DFT results

orthorhombic Zr₃O₅Se (#59) was studied in r2SCAN+rVV10, where its ρ equals 6.14 g/cm3, its formation energy with respect to competing phases equals 34 meV per atom and its cohesive energy (E_coh) equals 7.27 eV/atom.

monoclinic Al₂Ge₂O₇ (#15) was studied in DFT-r2SCAN, where its ρ equals 4.10 g/cm3, its formation energy with respect to competing phases equals 28 meV per atom and its cohesive energy (E_coh) equals 5.64 eV/atom.

monoclinic sodium triborate (#15) was studied in r2SCAN+rVV10, where its ρ equals 2.62 g/cm3, its formation energy with respect to competing phases equals 15 meV per atom and its cohesive energy (E_coh) equals 6.38 eV/atom. Experiment gives (Na2O)0.25(B2O3)0.75 (alloy, amorphous) a density of 2.266 g/cm³ (annealed glass, batch composition, Archimedes in kerosene).

Within DFT-r2SCAN, hexagonal Sn₂Zr₆Ge (#189) is found to have a ρ of 7.16 g/cm3, a formation energy with respect to competing phases of -21 meV per atom, a cohesive energy (E_coh) of 5.61 eV/atom and a DOS at the Fermi level of 0.36 per eV per atom.

hexagonal V₂TiP₂S (#194) was studied in DFT-r2SCAN, where its ρ equals 4.35 g/cm3, its formation energy with respect to competing phases equals 71 meV per atom, its cohesive energy (E_coh) equals 5.07 eV/atom and its DOS at the Fermi level equals 0.14 per eV per atom.

triclinic Mn₅Br₄Cl₈ (#1) was studied in r2SCAN+rVV10, where its ρ equals 3.53 g/cm3, its formation energy with respect to competing phases equals 26 meV per atom and its cohesive energy (E_coh) equals 3.36 eV/atom.

Within r2SCAN+rVV10, orthorhombic MnCu₂SiS₄ (#31) is found to have a ρ of 3.86 g/cm3, a formation energy with respect to competing phases of -13 meV per atom and a cohesive energy (E_coh) of 4.32 eV/atom. As measured, it has a density of 3.8 g/cm³ (orthorhombic).

(CH5N)(S6)2 (P1) was studied in rev-vdW-DF2, where its ρ equals 2.01 g/cm3 and its formation energy with respect to competing phases equals 88 meV per atom.

Within DFT-r2SCAN, hexagonal terbium dialuminide (#191) is found to have a ρ of 5.61 g/cm3 and a DOS at the Fermi level of 0.381 per eV per atom. As measured, TbAl2 (Fd-3m) has a density of 5.807 g/cm³ (X-ray density).

rhombohedral Al₃Ga₂Pt₃ (#166) was studied in DFT-r2SCAN, where its ρ equals 10.12 g/cm3, its formation energy with respect to competing phases equals 38 meV per atom, its cohesive energy (E_coh) equals 5.06 eV/atom and its DOS at the Fermi level equals 0.34 per eV per atom.

Within r2SCAN+U, BaMnTc2O6 (Pmc21) is found to have a ρ of 6.63 g/cm3 and a formation energy with respect to competing phases of 116 meV per atom.

cubic perovskite caesium cadmium chloride was studied in r2SCAN+rVV10, where its ρ equals 4.11 g/cm3, its formation energy with respect to competing phases equals -13 meV per atom and its cohesive energy (E_coh) equals 3.07 eV/atom. Experimentally, CsCdCl3 (P63/mmc) has a density of 3.96 g/cm³ (single crystal, measured density).

cubic Ti₄Mn₃LaO₁₂ (#204) was studied in DFT-r2SCAN, where its ρ equals 5.27 g/cm3, its formation energy with respect to competing phases equals 30 meV per atom and its cohesive energy (E_coh) equals 6.31 eV/atom.

Within DFT-r2SCAN, TlAgF6 (P4/mnc) is found to have a ρ of 6.49 g/cm3, a formation energy with respect to competing phases of 23 meV per atom and a cohesive energy (E_coh) of 2.84 eV/atom.

rhombohedral Ni₃Li₂AsO₈ (#148) was studied in r2SCAN+U, where its ρ equals 4.87 g/cm3 and its formation energy with respect to competing phases equals 15 meV per atom.

Within r2SCAN+U, tetragonal Ta₂NiEuBa₂O₉ (#139) is found to have a ρ of 8.27 g/cm3, a formation energy with respect to competing phases of 44 meV per atom and a DOS at the Fermi level of 0.33 per eV per atom.